DFT results

When NiCoSi2 [Pmm2] is calculated with DFT-PBEsol, the magnetic moment per atom is 0.07 Bohr magnetons per atom. When a free-standing 2D crystal of C is calculated with DFT-PBEsol (remark: without LO-TO splitting), the highest optical phonon frequency at Γ is 1581 cm^-1. We ran DFT-PBEsol on MnCdCu2Cl6 [R3] and found that its maximum atom-resolved spin moment is 4.391 Bohr magnetons. When InGaBi2O6 [P-6m2] is calculated with SevenNet-0+D3(BJ) (machine-learned potential), the modulus of rigidity (Hill average) is 37.14 GPa, the isotropic Young's modulus in the Voigt–Reuss–Hill (VRH) scheme is 102.5 GPa, the elastic stiffness constant C11 is 173.4 GPa, the elastic stiffness constant C12 is 126.6 GPa, the elastic stiffness constant C13 is 122.7 GPa and the elastic stiffness constant C33 is 197.5 GPa. We ran HSE06@PBE on TaLuO4 [P-4m2] and found that its calculated bandgap energy is 4.55 eV. When Sr3Ba3Cs2 [R3m] is calculated with PET-OMat-S (machine-learned potential) (remark: without LO-TO splitting), the highest optical phonon frequency at Γ is 70 cm^-1. When CoFeLa2Si2 [P-4m2] is calculated with PET-OMat-S (machine-learned potential), the V/N is 19.9 A^3/atom. When NbTaCN [P-6] is calculated with WC, the DOS within ~0.4 eV of EF is 0.373 states/eV per atom.